Computed values

Calculations on the ligand transfer F* + SiBr4 → Br* + SiFBr3, which hands Br to a top Sc atom (originally bonded to 5 F) on ScF<sub>3</sub>(100) slab at its fivefold-coordinated site (surface unit cell of 1.62 nm²) with r2SCAN+rVV10 yield a bond length of the newly formed Br–Sc bond in the product state of 2.81 Å.